Q: What does r2SCAN meta-GGA give for Al2O3 (space group Pna21)?
A: The energy separation ΔE to the next valence band is 0.00 eV.

Q: What does r²SCAN+rVV10 give for SrCaAuSb (strontium calcium gold antimonide) (space group F-43m, No. 216)?
A: The energy separation ΔE to the next valence band is 1.19 eV.

Task: estimate the r2SCAN meta-GGA result for BaAc2NpN5 (barium actinium neptunium nitride) (space group Immm, No. 71).
Answer: energy separation ΔE to the next valence band 0.18 eV

Task: estimate the r²SCAN+rVV10 result for C14H10N2OS (space group Pc, No. 7).
Answer: energy separation ΔE to the next valence band 0.02 eV

Q: What does r²SCAN+rVV10 give for YInSnBr6 (space group P312)?
A: The energy separation ΔE to the next valence band is 1.08 eV.

Task: estimate the r²SCAN+rVV10 result for LaBi3Se6 (space group P21/m).
Answer: energy separation ΔE to the next valence band 0.06 eV

Task: estimate the r²SCAN+rVV10 result for C14H12Br2O2 (space group C2/c, No. 15).
Answer: energy separation ΔE to the next valence band 0.00 eV

Q: What does r2SCAN meta-GGA give for Rb2Pb(SeO3)2 (space group R-3m, No. 166)?
A: The energy separation ΔE to the next valence band is 0.56 eV.

Task: estimate the r2SCAN meta-GGA result for SrZnOS (space group Pca21).
Answer: energy separation ΔE to the next valence band 0.00 eV

Q: What does r²SCAN+rVV10 give for FrHg3Cl7 (space group C2/m)?
A: The energy separation ΔE to the next valence band is 0.00 eV.

Task: estimate the r²SCAN+rVV10 result for ZnScInTe3 (zinc scandium indium telluride) (space group Pnma, No. 62).
Answer: energy separation ΔE to the next valence band 0.00 eV

Q: What does r2SCAN meta-GGA give for K2NaTlF6 (potassium sodium thallium fluoride) (space group Fm-3m, No. 225)?
A: The energy separation ΔE to the next valence band is 0.00 eV.

Q: What does r²SCAN+rVV10 give for C13H12N4O (space group P2_1, No. 4)?
A: The energy separation ΔE to the next valence band is 0.00 eV.

Task: estimate the r2SCAN meta-GGA result for CaLa2PdO6 (space group P21/c).
Answer: energy separation ΔE to the next valence band 0.00 eV

Task: estimate the r2SCAN meta-GGA result for Cs2UF8 (cesium uranium fluoride) (space group Imm2, No. 44).
Answer: energy separation ΔE to the next valence band 0.00 eV

Q: What does r2SCAN meta-GGA give for PbBeF4 (lead beryllium fluoride) (space group I4_1/amd, No. 141)?
A: The energy separation ΔE to the next valence band is 0.00 eV.

Q: What does r2SCAN meta-GGA give for ZnGa2Se2S2 (space group C2, No. 5)?
A: The energy separation ΔE to the next valence band is 0.08 eV.

Task: estimate the r²SCAN+rVV10 result for Cs3Sr2Br4Cl3 (space group Imm2, No. 44).
Answer: energy separation ΔE to the next valence band 0.00 eV

Q: What does r2SCAN meta-GGA give for BaGeN2 (space group Cmce, No. 64)?
A: The energy separation ΔE to the next valence band is 0.09 eV.

Q: What does r2SCAN meta-GGA give for Na5InO4 (sodium indium oxide) (space group Pmmn, No. 59)?
A: The energy separation ΔE to the next valence band is 0.00 eV.

Task: estimate the r2SCAN meta-GGA result for CaBO2(OH) (space group P21).
Answer: energy separation ΔE to the next valence band 0.46 eV

Q: What does r2SCAN meta-GGA give for BaCu2GeSeS3 (space group P1, No. 1)?
A: The energy separation ΔE to the next valence band is 1.21 eV.

Task: estimate the r²SCAN+rVV10 result for K3TlTh2S6 (potassium thallium thorium sulfide) (space group C2/m, No. 12).
Answer: energy separation ΔE to the next valence band 0.71 eV

Q: What does r²SCAN+rVV10 give for K2UOSe3 (space group Immm, No. 71)?
A: The energy separation ΔE to the next valence band is 0.62 eV.